First-principles data

ordered NbAs0.25P0.75 (Pm, #6), neutral missing P atom (site 1 of 6), 32-site supercell, all Δμ = 0 relative to the elemental phases; PBEsol; defect formation energy: 4.45 eV
ErPdSb (F-43m, #216); MGGAC; density of states within about 0.4 eV of the Fermi level: 1.342 states/eV per atom; spin polarisation near the Fermi level: -95.71 %; largest spin moment on one atom: 2.973 μB
Zr2TiSn2Se10 (C2/m, #12), freestanding sheet, layer count 2; HSE06+D3; theoretical band gap: 0.92 eV
ZrS3, freestanding sheet; PBEsol; electron affinity: 4.94 eV
(10-11)-oriented MgAg3Ga3 surface (R-3, #148), 12.2 Å thin film; OFR2; density of states within about 0.2 eV of the Fermi level: 0.336 states/eV per atom
anti-ThCr2Si2-type Gd2BiO2, F incorporated on the O sublattice, doped with 10% fluorine; PBEsol; lattice constant a: 3.881 Å; lattice constant c: 13.27 Å; mean distance from the doped site to its 4 nearest neighbours: 2.367 Å; change in volume per atom: -1.113 %
Rb2K2CdP2 (R-3m, #166); MACE-MPA-0 (machine-learned potential) (remark: without LO-TO splitting); top optical phonon: 358 cm-1
(100)-oriented CaMgSb surface (I4/mmm, #139), 6.6 Å thin film; HSE06; density of states within about 0.2 eV of the Fermi level: 0.318 states/eV per atom
SrMoGeO5 (C2/c, #15), neutral missing Ge atom, cell size N_atoms = 32; r²SCAN (remark: doubtful: the moment doesn't fit the electron count, so bands are partly filled on this k-mesh); theoretical widest gap near the Fermi level: 2.260 eV; theoretical gap between filled and empty levels: 0.000 eV
GeO, freestanding sheet; HSE06; electron affinity: 2.56 eV
(10-10)-oriented LaScNiP2 surface (P63mc, #186), 6.9 Å thin film; PBEsol+DMFT; theoretical band gap: 0.00 eV
Sr4PSe2 (P21/m, #11), Sb incorporated on the P sublattice, 1 of 4 replaced; r²SCAN; lattice constant a: 4.404 Å; lattice constant b: 14.80 Å; lattice constant c: 7.525 Å; mean distance from the doped site to its 6 nearest neighbours: 3.367 Å; change in volume per atom: 2.343 %